First-principles data

When Mg2NiO3 (Immm) (-0.5% uniaxial strain parallel to [100]) is calculated with OFR2, the magnetization M is 0.00 μB per atom. When ordered MgHf0.5Zr1.5In3 (I4mm) (under 1.5 GPa pressure) is calculated with HSE06, the theoretical band gap E_g is 0.00 eV. We ran DD-r2SCANH on ScAlN2 (P4/mmm) (+1.2% biaxial strain in the (001) plane) and found that its theoretical smallest direct gap is 1.865 eV. We ran HSE06 on ScMo5 (C2/m) (+0.75% biaxial strain in the (001) plane) and found that its volume per atom is 16.2 Å^3/atom. We ran r2SCAN+rVV10 on ordered Ti4FeZn0.5Cd0.5 (I4/mmm) and found that its theoretical band gap E_g is 0.00 eV. When ordered In0.5Al0.5P0.5Sb0.5 (Pmm2) (under 1 GPa pressure) is calculated with PET-MAD-S 1.6 (machine-learned potential), the average lattice thermal conductivity at 300 K is 19.39 W/m-K and the mean phonon thermal conductivity κ_ph at 300 K, excluding phonon-isotope scattering is 19.56 W/m-K. We ran PBEsol on V2AlC MAX phase (P63/mmc) ((10-10) biaxial strain, ε = -1.5%) and found that its ρ(300 K) is 15.0 micro-ohm cm. Experimentally, unstrained V2AlC (211 MAX phase, P63/mmc) has a resistivity of 25 μΩ cm (300 K). When ordered Cd0.5Hg0.5S0.25Se0.75 (P3m1) is calculated with PBEsol, the c44 is 12.43 GPa, the ν_H is 0.376, the longitudinal wave velocity of the polycrystalline aggregate is 3.295 km/s, the aggregate shear-wave velocity V_S is 1.471 km/s and the Debye temperature from elastic constants is 163.2 K. We ran DD-r2SCANH on Li2PbGeTeS2Se (Cm) and found that its theoretical band gap E_g is 2.50 eV. When P2O3 (Fdd2) is calculated with HISS, the theoretical band gap E_g is 5.94 eV. When CaLaAuCu (P3m1) is calculated with LDA, the electronic density of states near the Fermi level (within about 0.2 eV) is 0.907 states/eV per atom and the average band velocity magnitude at E_F is 2.767 10⁵ m/s. We ran PBEsol on ordered CuIn0.5Ga0.5O2 (Pmma) and found that its Debye temperature from elastic constants is 398.6 K. When Ba2IrO3 (Immm) is calculated with HSEsol (remark: without LO-TO splitting), the maximum zone-center phonon frequency (no LO-TO splitting) is 746 cm-1. We ran r2SCAN+D3(BJ) on BFCl2 (Cmcm) (at 3 GPa) and found that its volume per atom is 17.8 Å^3/atom. We ran PBEsol+D3(BJ) on MgSn (P-6m2) and found that its electronic density of states near the Fermi level (within about 0.2 eV) is 0.441 states/eV per atom. When Ba4As2HBr (R-3m) ((0001) biaxial strain, ε = -1.5%) is calculated with PBEsol, the elastic strain energy is 1.645 meV/atom and the half-trace of the in-plane stress tensor (compression negative) is -0.544 GPa. We ran PBEsol on ordered In0.2Ga0.8P (R3m) and found that its theoretical smallest direct gap is 1.098 eV. When Ti4S5O (C2) is calculated with PBEsol, the mean nearest-neighbour (NN) distance of oxygen for a coordination number of 4 is 2.090 Å and the mean nearest-neighbour (NN) distance of sulfur for a coordination number of 4 is 2.422 Å. We ran PBEsol on MgCd2Zn3Te6 (Pmm2) and found that its volume per atom is 30.8 Å^3/atom. When TaNb2Ru (F-43m) is calculated with r2SCAN+rVV10, the formation energy per atom is -0.26 eV/atom. We ran PBEsol on Pb2CdSnSe4 (R3m) and found that its minimum optical phonon frequency ω_min at the Γ point (imaginary modes negative) is 44.21 cm-1. When ZrCuIn2 (P4/mmm) is calculated with PBEsol, the volume per atom is 18.9 Å^3/atom. When KNa2H3F6 (C2/m) is calculated with HSE06, the theoretical band gap E_g is 8.95 eV. We ran HSE06 on HfZrCoNi (Amm2) (remark: without LO-TO splitting) and found that its maximum zone-center phonon frequency (no LO-TO splitting) is 228 cm-1. We ran HISS on Ba2CoAgC (P4/mmm) and found that its volume per atom is 24.9 Å^3/atom. When CaZn2Ga2N4 (Cm) is calculated with PET-OMat-S (machine-learned potential), the volume per atom is 12.6 Å^3/atom. We ran B3PW91 on As4SOSe4 (Cm) and found that its theoretical band gap E_g is 1.70 eV. When Hf2W3 (R-3m) is calculated with PET-OMAD-S (machine-learned potential), the formation energy per atom is 0.08 eV/atom. When PtCuZn4 (C2/m) is calculated with LDA, the volume per atom is 12.7 Å^3/atom. We ran HSE06 on CdSe (R3m) (-1% uniaxial strain along [1-100]) and found that its minimum optical phonon frequency ω_min at the Γ point (imaginary modes negative) is 25.52 cm-1. When SnSi3 (P-6m2) is calculated with PBEsol, the volume per atom is 23.2 Å^3/atom. We ran GAM on Zn3InGaS6 (R3m) and found that its volume per atom is 22.1 Å^3/atom.